Computed values

Calculations on the step Si2H6* + Cl* → SiH3SiH2* + HCl* on Mo(110) with a preadsorbed Cl coverage of 8.9 nm⁻² (1.12 nm² surface supercell) with r2SCAN+rVV10//rev-vdW-DF2 (remark: the same calculation in rev-vdW-DF2 missed its lab check on clean surfaces' barriers; an adsorbed state may be short-lived; the layer rearranges into a higher form than its reference, and a lower one may exist; only an estimate, as no saddle converged) yield an activation energy relative to the separately adsorbed reactants of 1.68 eV and a transition-state energy relative to the separately adsorbed products of 0.78 eV.